DFT results

| compound | symmetry | case | method | result |
|---|---|---|---|---|
| KRh2Te2 | I4/mmm, no. 139 | element: Te | a learned potential, harmonic, on a structure that the potential relaxed and DFT didn't | lowest optical phonon at Γ (negative if imaginary) by a learned potential 71 cm⁻¹; highest phonon at Γ without the LO shift by a learned potential 212 cm⁻¹; lowest phonon among the waves that double the cell (negative if imaginary) by a learned potential -19 cm⁻¹; most imaginary phonon (negative, or 0 if there is none) by a learned potential -19 cm⁻¹; top of the phonon spectrum by a learned potential 223 cm⁻¹ |
| BiTeO3F | P2_1, no. 4 | - | a learned potential, harmonic, on a structure that the potential relaxed and DFT didn't | lowest optical phonon at Γ (negative if imaginary) by a learned potential 68 cm⁻¹; highest phonon at Γ without the LO shift by a learned potential 771 cm⁻¹; lowest phonon among the waves that double the cell (negative if imaginary) by a learned potential 43 cm⁻¹; most imaginary phonon (negative, or 0 if there is none) by a learned potential 0 cm⁻¹; top of the phonon spectrum by a learned potential 813 cm⁻¹; mean phonon frequency by a learned potential 294 cm⁻¹ |
| RbTlP2Se6 | Imm2 | element: Tl | a learned potential, harmonic, on a structure that the potential relaxed and DFT didn't | lowest optical phonon at Γ (negative if imaginary) by a learned potential 25 cm⁻¹; highest phonon at Γ without the LO shift by a learned potential 511 cm⁻¹; lowest phonon among the waves that double the cell (negative if imaginary) by a learned potential 5 cm⁻¹; most imaginary phonon (negative, or 0 if there is none) by a learned potential 0 cm⁻¹; top of the phonon spectrum by a learned potential 523 cm⁻¹; mean phonon frequency by a learned potential 162 cm⁻¹ |
| KSrTaO4 | I4mm, no. 107 | - | a learned potential, harmonic, on a structure that the potential relaxed and DFT didn't | lowest optical phonon at Γ (negative if imaginary) by a learned potential 85 cm⁻¹; highest phonon at Γ without the LO shift by a learned potential 710 cm⁻¹; lowest phonon among the waves that double the cell (negative if imaginary) by a learned potential 39 cm⁻¹; most imaginary phonon (negative, or 0 if there is none) by a learned potential 0 cm⁻¹; top of the phonon spectrum by a learned potential 928 cm⁻¹; mean phonon frequency by a learned potential 297 cm⁻¹ |